Simulation summary

When the (0 0 1) face of tetragonal lithium hexafluoroplatinate(IV) [P4_2/mnm] (9.2 Å thick layer) is calculated with HSE06@PBE, the theoretical electronic band gap is 4.7 eV. When N substituting for O in HfO2 [P42/nmc] (under +1% of biaxial strain in the (001) plane, 6.25% N) is calculated with GGA-PBE, the lattice parameter a is 3.639 angstrom, the c is 5.181 angstrom, the ⟨d⟩ from the doped site to its 2 NNs is 2.090 angstrom and the relative change in volume per atom is -0.395 %.